1. PdRuSi in P-62m, no. 189: DFT (PBE) density of states N(E) averaged over approximately E_F ± 0.2 eV 0.873 states/eV per atom, spin polarization around the Fermi energy -10.10 %, maximum site-projected spin moment 0.242 μB
2. Pb2TiRuO6 in I4/m, no. 87, +1.6% uniaxial deformation along [001], cell otherwise fixed: DFT (r2SCAN) density of states N(E) averaged over approximately E_F ± 0.2 eV 0.247 states/eV per atom, spin polarization around the Fermi energy -100 %, maximum site-projected spin moment 1.114 μB, energy difference ΔE with respect to the unstrained lattice 2.855 meV/atom, axial stress under uniaxial loading (tensile positive) 4.595 GPa
3. Li2Fe2PAs in P4mm, +3% biaxial strain in the (110) plane, other dimensions held: DFT (PBE) density of states N(E) averaged over approximately E_F ± 0.2 eV 0.557 states/eV per atom
4. Sr2TiTaO6 in P4/mmm, no. 123: DFT (PBEsol) density of states N(E) averaged over approximately E_F ± 0.2 eV 0.207 states/eV per atom